Hf(NH)Cl3 adsorbed on Hf/N-terminated HfN(100) was studied in rev-vdW-DF2, where its internal N-H bond length of the adsorbate equals 1.02 Å.
MoO(NH2)Cl3 adsorbed on Mo/N-terminated β-Mo2N(001) was studied in rev-vdW-DF2, where its internal N-H bond length of the adsorbate equals 1.02 Å and its internal Mo-O bond length of the adsorbate equals 1.82 Å.
Within rev-vdW-DF2, Ti(NH₂)F₄ on N/Ti-terminated TiN(100) is found to have an internal N-H bond length of the adsorbate of 1.02 Å.
Ta(HBr)(NH₂) adsorbed on the N-terminated (101̄1) surface of ε-TaN was studied in rev-vdW-DF2, where its internal N-H bond length of the adsorbate equals 1.02 Å.
CHNH adsorbed on Si-terminated NbSi2(10-12) was studied in rev-vdW-DF2, where its internal N-H bond length of the adsorbate equals 1.02 Å.